Calculated properties

At the r2SCAN meta-GGA level, V3GeN (Cmcm) shows a modulus of rigidity (G) of 84 GPa and an E of 223 GPa.
At the r2SCAN meta-GGA level, CoPd7Si8 (P-1) shows a modulus of rigidity (G) of 71 GPa and an E of 186 GPa.
According to r2SCAN meta-GGA, YZn3 (Pnma) has a modulus of rigidity (G) of 44 GPa and an E of 113 GPa.
According to r2SCAN+rVV10, CuMg2GaS4 (Pmn21) has a modulus of rigidity (G) of 25 GPa and an E of 68 GPa.
At the r2SCAN meta-GGA level, YNiSn (Pnma) shows a modulus of rigidity (G) of 48 GPa and an E of 124 GPa.
According to r2SCAN meta-GGA, MnCoRu14 (P4/mmm) has a modulus of rigidity (G) of 168 GPa and an E of 422 GPa.
At the r2SCAN meta-GGA level, Cu2CdGeTe2S2 (C2) shows a modulus of rigidity (G) of 26 GPa and an E of 67 GPa.
At the r2SCAN+rVV10 level, NaClO4·2H2O (P-1) shows a modulus of rigidity (G) of 6 GPa and an E of 15 GPa.
According to r2SCAN+rVV10, RbIn4 (I4/mmm) has a modulus of rigidity (G) of 18 GPa and an E of 45 GPa.
At the r2SCAN+rVV10 level, Sb3AsTe3 (R3m) shows a modulus of rigidity (G) of 25 GPa and an E of 63 GPa.
At the r2SCAN+rVV10 level, AgCdInSe3 (Cm) shows a modulus of rigidity (G) of 13 GPa and an E of 35 GPa.
At the r2SCAN meta-GGA level, ZrCd (P4/nmm) shows a modulus of rigidity (G) of 34 GPa and an E of 91 GPa.
At the r2SCAN meta-GGA level, tetragonal barium peroxide (I4/mmm) shows a modulus of rigidity (G) of 40 GPa and an E of 102 GPa.
At the r2SCAN meta-GGA level, TaW2 (Fmmm) shows a modulus of rigidity (G) of 111 GPa and an E of 295 GPa.
At the r2SCAN+D4 level, 2H-molybdenum ditelluride (P63/mmc) shows a modulus of rigidity (G) of 28 GPa and an E of 67 GPa.
At the r2SCAN meta-GGA level, Ti3Pt4Sb4 (I-42m) shows a modulus of rigidity (G) of 50 GPa and an E of 134 GPa.